Calculated properties

compound & symmetry & system & method & remark & result \\
\hline
Q³ α-cristobalite SiO2(101) surface (4.9 SiOH nm⁻²) & - & band of the symmetric Al-C stretch of CH3 bonded to Al (the lower in wavenumber of 2 such; one mode per cell) at the reacting site after the step O-SiMe3* + Al2Me6 → O-Al2Me5* + SiMe4 (earlier: SiMe3(NMe2) binds at O-H and loses NMe2 as HNMe2), cell area 1.6 nm² & rev-vdW-DF2 & the product may have lower forms & mean length of the stretching bonds 1.970 Å \\
the reaction Rh(hfac)(CO)2* → Rh(CF3C(O)CC(CF3)O)(CO)2* + H* on Rh(211) precovered with 1.1 hfac per nm² & - & 1.78 nm² cell, hfac: hexafluoroacetylacetonate & optB88-vdW//rev-vdW-DF2 & the same calculation in rev-vdW-DF2 missed its lab check on clean surfaces' barriers; a lower path, on which other bonds change too, may exist & activation barrier from the adsorbed reactant 1.90 eV; energy of the transition state relative to the gas-phase reactant -1.46 eV \\
gaseous Ru(EtCp)(dmpd) & - & name: (2,4-dimethylpentadienyl)(ethylcyclopentadienyl)ruthenium (DER) & binary-encounter-Bethe (BEB) theory on G0W0 levels//ωB97X-D3(BJ) & not checked against measurements & peak total electron-impact ionization cross section 45.4 Å²; electron energy at the peak of the ionization cross section 70 eV \\
gaseous MnCp(CO)(NH3) & - & name: ammine(carbonyl)(cyclopentadienyl)manganese & ωB97X-D3(BJ) & a ground state's spin is unsure & shortest Mn-C distance (center to ligand) 1.775 Å; longest Mn-C distance (center to ligand) 2.230 Å; Mn-N distance 2.097 Å; C-Mn-Cp angle 129 degrees; C-Mn-N angle 99 degrees; Cp-Mn-N angle 132 degrees \\
F-terminated m-HfO2(-111) (18.3 F nm⁻²) & - & C atom (bonded to 3 H and C; C-C 1.51 Å; one of 3 alike) of intact adsorbed Si(OEt)4, coverage 0.76 × 10¹⁴ cm⁻² & r2SCAN on r2SCAN+rVV10 geometries & the surface is metastable, as it has a lower form; a bond of the surface opens & Bader charge of C (ground state) -0.04 e; Bader charge of C (with the core hole, counting its charge) -1.11 e; adsorbate's gain of Bader electrons with the core hole (which overstates the charge transfer) 0.06; range of the initial-state C 1s shifts over the like atoms (highest less lowest) 0.26 eV \\
HZO (HfZrO4) & Pc, #7 & W_Hf-Al_Zr complex, polar orthorhombic phase, Hf and Zr in alternate (001) planes, charge -1, spin 1, about C1 symmetry, nucleus: O with 1 W at 2.10 Å, 2 Zr at 2.15 to 2.27 Å and 1 Hf at 2.25 Å, 2.1 Å from the atom with the most spin & DD-PBE0 on HSE06 geometries & - & isotropic ¹⁷O hyperfine coupling a 1.14 MHz; axial ¹⁷O hyperfine coupling b (A∥ = a + 2b) 1.90 MHz; net spin on the atom (in its Voronoi cell) 0.062 electrons \\
hexagonal lanthanum oxide & P-3m1, #164 & Ge_La-F_O complex, charge +1, spin 1/2, on the O site with 6 La at a mean 2.73 Å, about Cs symmetry, nucleus: O with 1 Ge at 1.93 Å and 3 La at 2.50 to 2.58 Å, 1.93 Å from the atom with the most spin & r2SCAN on HSE06 geometries & this charge is never the stable one & quadrupole coupling eQVzz/h of ¹⁷O -4.53 MHz; net spin on the atom (in its Voronoi cell) 0.138 electrons \\
atomic Cl adsorbed on Si-terminated NiSi2(111) precovered with 10.4 Si per nm² & - & 1.15 nm² cell & rev-vdW-DF2 & - & net Bader charge on the adsorbate -0.74 e; work function change on adsorption 0.01 eV; highest harmonic wavenumber of the adsorbate 330 cm-1 \\
monoclinic IGZO (InGaZnO4) & P2/m, #10 & Li_Zn-Li_Zn complex, cation-ordered structure, total magnetic moment 0 μB for q = 0 and 1 μB for q = -1, metastable configuration at q = -1 & HISS & this method missed its lab check & transition level above valence band (0/-1) 1.37 eV; transition level below conduction band (0/-1) 2.68 eV \\
hexagonal gallium nitride (GaN) & P63mc, #186 & lattice Ga atom given an initial recoil energy, wurtzite phase, 42.8 eV PKA bonded to 4 N, 192 atoms, T = 0 K, launched ~3° off [0001] and 3° off the vector to a bonded neighbor, aimed to miss the N atom 1.9 Å ahead by 0.1 Å, one MD run & r2SCAN molecular dynamics & - & number of vacant Ga sites left 0.00; number of vacant N sites left 1; number of atoms left out of place (interstitial, shifted or on another element's site) 2; number of atoms that took a like atom's site 0.00; final distance of the struck atom from its site 0.0 Å \\
gas-phase abstraction Cu(Me-amd) + O → Cu(CH3NC(CH3)NCH2) + OH & - & Me-amd: N,N'-dimethylacetamidinate & r2SCAN-D4//ωB97X-D3(BJ) & the same calculation in ωB97M-V missed its lab check on activation energies; the saddle lies below the separated products & activation enthalpy at 298 K (from separated reactants, triplet path) -251.4 kJ/mol \\
amorphous In-Ga-Zn oxide (In:Ga:Zn = 1:3:6) & - & O atom (bonded to 1 In and 2 Ga; 3.53 Å from the defect) at an O vacancy holding one H (charge -1; as H on metal; the missing O was bonded to 1 In, 1 Ga and 2 Zn; nearest metals Zn at 1.9 Å, Zn at 2.0 Å, Ga at 2.0 Å, In at 2.2 Å and Zn at 2.8 Å) & HSE06 on r2SCAN geometries & such values missed their lab check; a learned potential made the glass; it may ionize in a larger cell; metals trap two of the electrons, and in HSE06 such forms are almost never as stable as charge +1 & quadrupole coupling C_Q of ¹⁷O 4.54 MHz \\
non-crystalline Ga-Zn oxide of metal composition Ga:Zn = 1:5 & - & 12 non-hydroxyl O atoms (those within 4 Å of the defect) at interstitial H (charge +1; as a hydroxyl; nearest metals Zn at 2.3 Å, Zn at 2.5 Å, Zn at 2.5 Å, Zn at 2.6 Å and Zn at 2.7 Å) & r²SCAN & not checked against measurements; a learned potential made the glass; without the cell's charged background, about 0.2 eV higher per unit of positive charge & mean initial-state O 1s binding-energy shift (relative to the same atoms without the defect) 0.14 eV \\
aqueous Si-O scission with H3PO4 as the etching species (Si(OH)3-OSiH3 cluster for SiO2) & - & associative pathway, 6 additional explicit waters, etchant concentration 1 mol/L & r2SCAN-D4/SMD//B3LYP-D4 & this method missed its lab check & Gibbs energy barrier at 25 °C (largest rise from the reactants or any minimum reached first) 67.4 kJ/mol; log10 of the Eyring rate per bond in s⁻¹ (25 °C, 1 mol/L of etchant) 1.0 \\
bare AlN(10-10) surface & - & surface Al atom (bonded to 4 N; level with the adsorbate-free surface's top heavy atom) beside reacted F2 (split into 2 × F (on Al)), coverage 1.08 × 10¹⁴ cm⁻² & r2SCAN on r2SCAN+rVV10 geometries & other products may be lower & Bader charge of Al (ground state) 2.39 e; Bader charge of Al (with the core hole, counting its charge) 2.65 e \\
aqueous cleavage of the Si-Sb bond of SiF3-SbH2 (a cluster model of antimony-doped silicon) by HF & - & associative pathway, 3 additional explicit waters, etchant concentration 1 mol/L & PBE0-D3(BJ)/SMD//B3LYP-D4 & this method missed its lab check & Gibbs energy of the product complex relative to the separated reactants (25 °C) -56.2 kJ/mol \\
theta-alumina & - & H_i-Mg_Al complex, charge +1, spin 1/2, on the Al site with 6 O at a mean 1.93 Å, about C1 symmetry, nucleus: O with 3 Al at 1.76 to 1.90 Å, 2.94 Å from the atom with the most spin & HSE06 & HSE06, which gave the structure, may spread the hole too far & isotropic ¹⁷O hyperfine coupling a -6.67 MHz; axial ¹⁷O hyperfine coupling b (A∥ = a + 2b) -7.19 MHz; quadrupole coupling eQVzz/h of ¹⁷O 2.39 MHz; field-gradient asymmetry η 0.25; net spin on the atom (in its Voronoi cell) 0.039 electrons; net s spin on the atom (in its PAW sphere) 0.001 electrons \\
4H-SiC & P63mc & N on C's site next to a vacancy of C, on the hexagonal site of C and the quasi-cubic site of C, net spin 0 μB at charge +1 and 1 μB at charge 0, in a metastable form at charge +1 & HISS & such values missed their lab check & emission width at 0 K (electron capture at charge +1) 0.41 eV; emission width at 0 K (hole capture at charge 0) 0.41 eV \\
V_O + N near the interface of a-HfO2 on a-InGaZn4O7 & - & in the amorphous HfO2, 1.0 Å away from interface 1 & HISS & one site in one model; the defect moves or rebonds away from this site; a lower structure may be missing; includes a wider rearrangement of the stack; not checked against measurements & binding energy (positive if bound) relative to a free N atom (Fermi level at the VBM of amorphous InGaZn4O7) 7.89 eV; binding energy (positive if bound) relative to a free N atom (Fermi level at mid-gap of amorphous InGaZn4O7) 2.80 eV \\
C on O's site with added H near the interface of amorphous SiO2 on amorphous InGaZnO4 (model 2) & - & in the amorphous InGaZnO4, 6.6 Å away from interface 1 & HISS & one site in one model; a metastable level in HSE06; the glass itself may hold the carrier; a nearby site is lower; a lower state of another sort isn't counted; includes a wider rearrangement of the stack; its depth differs with its charge; the same calculation in HSE06 missed its lab check & transition level above valence band of amorphous InGaZnO4 (+3/+2) 0.34 eV \\
a single Au adatom on Ru(10-10) & - & - & RPBE & the same calculation in r2SCAN+rVV10 missed its lab check on barriers; the program warned about an electronic state; the slab's magnetism may be an artefact & hopping diffusion barrier in the easiest direction 0.184 eV; hopping diffusion barrier in the second easiest direction 0.407 eV \\
non-crystalline Ga-Zn oxide of metal composition Ga:Zn = 1:2 & - & Ga atom (bonded to 4 O; 3.47 Å from the defect) at interstitial H (charge -1; as a hydroxyl; nearest metals Ga at 2.3 Å, Zn at 2.4 Å, Zn at 2.6 Å, Zn at 2.7 Å and Zn at 3.0 Å) & r²SCAN & not checked against measurements; a learned potential made the glass; metals trap two of the electrons, and in HSE06 such forms are almost never as stable as charge +1; includes a lasting rearrangement of the glass; without the cell's charged background, about 0.2 eV higher per unit of positive charge; with the core hole its sign may differ & initial-state Ga 1s binding-energy shift (relative to its element's mean in the defect-free film) 0.23 eV; initial-state Ga 1s binding-energy shift (relative to the same atom without the defect) 0.00 eV \\
the reaction Ir(Me-amd)(CO)2* → Ir(CH3NC(CH3)NCH2)(CO)2* + H* on Ir(111) precovered with 5.6 CO per nm² & - & 1.61 nm² cell, Me-amd: N,N'-dimethylacetamidinate & RPBE//rev-vdW-DF2 & the reactant is unbound in this method, so this means little & activation barrier from the adsorbed reactant 1.33 eV \\
the gas-phase dissociation InF3(OMe2) → InF2(OMe2) + F & - & - & CCSD(T)//ωB97X-D3(BJ) & not checked against measurements & bond dissociation energy at 0 K 4.81 eV \\
near-interface arsenic vacancy in the HfO2/In-terminated InAs(001) stack & - & 5.0 Å deep in InAs, measured from interface 1 (upper cation-terminated (001) face of InAs against HfO2), 4 In neighbours & HSE06 & one site in one model; one charge is only metastable; this method missed its lab check & transition level above valence band of InAs (+1/-1) 0.66 eV; transition level below conduction band of InAs (+1/-1) -0.42 eV; transition level above valence band of amorphous HfO2 (+1/-1) 3.18 eV; transition level below conduction band of amorphous HfO2 (+1/-1) 2.37 eV; transition level above valence band of InAs (0/-1) 0.52 eV; transition level below conduction band of InAs (0/-1) -0.27 eV \\
non-crystalline In-Zn oxide of metal composition In:Zn = 1:3 & - & In atom (bonded to 5 O at 2.08 to 2.24 Å), no defects, quench #5 & r²SCAN & such values missed their lab check, which had only other elements; a learned potential made the glass; the sign means little, as η is near 1 & quadrupole coupling C_Q of ¹¹⁵In -135 MHz; field-gradient asymmetry η 0.95 \\
cubic gallium antimonide (GaSb) & F-43m, #216 & shear plane (110), shear direction [001], remaining stresses zero & r²SCAN & - & volume change (at 1.4% shear strain) 0.0 %; volume change (at 3.5% shear strain) 0.0 %; volume change (at 7% shear strain) 0.1 %; volume change (at 10.5% shear strain) 0.3 %; volume change (at 14% shear strain) 0.5 %; volume change (at 17.5% shear strain) 0.8 % \\
orthorhombic nickel monosilicide (NiSi) & Pnma, #62 & pair of substitutional As on the Si site and off-centre substitutional N on the Ni site, isostructural with MnP, 96 sites per supercell, pair at 4.15 Å with a nominal site separation of 3.48 Å, coordination shells sharing no host atoms, 3 silicon and 1 nickel atoms around the nitrogen & r²SCAN & - & change in the relaxation volume on pairing -0.1 Å³; largest displacement of a host atom 0.39 Å; Bader charge of As -0.11 e; shortest As-Ni distance 2.31 Å; displacement of As off the lattice site 0.04 Å; Bader charge of N -2.19 e \\
ligand-exchange pathway from TiF4 + SnCl4 to TiClF3 + SnCl3F in the gas phase & - & - & ωB97X-D3(BJ) & - & transition-state entropy at 298 K and 1 bar (relative to the separated reactants, singlet path, step 1 of 2) -155.8 J/(mol K); zero-point contribution to the transition-state enthalpy (relative to the separated reactants, singlet path, step 1 of 2) 2.9 kJ/mol \\
the reaction Co(PF3)3* → Co(PF3)2* + PF3* on Co(0001) & - & - & harmonic transition-state theory on RPBE//rev-vdW-DF2 & a bond is so stretched that an adsorbate may be little more than its pieces; a ligand is bound by another atom than usual & log10 of the forward rate constant in s⁻¹ (200 °C) 7.5; log10 of the forward rate constant in s⁻¹ (300 °C) 8.3; log10 of the forward rate constant in s⁻¹ (400 °C) 8.9; log10 of the backward rate constant in s⁻¹ (300 °C, per site at unit coverages) 6.0 \\
wurtzite GaN with Mg on 16.7% of the cation sites and Si on 16.7% of the cation sites & - & (0001) film at 0% biaxial strain, one quasi-random Ga32Mg8Si8N48 cell, lowest unconstrained path found for polarization reversal in 48 formula units & HSE06 on r2SCAN+rVV10 geometries & - & calculated band gap (at the transition state) 3.17 eV \\
gallium and lanthanum co-doped AlN, rocksalt phase, at 8.33% and 8.33% of the cation sites, respectively & - & zero external stress, random alloy modelled by one Al40Ga4La4N48 SQS & HSE06 on r2SCAN+rVV10 geometries & not checked against measurements & highest filled level relative to the wurtzite phase's (aligned at the anions) -0.06 eV; lowest empty level relative to the wurtzite phase's (aligned at the anions) 0.12 eV \\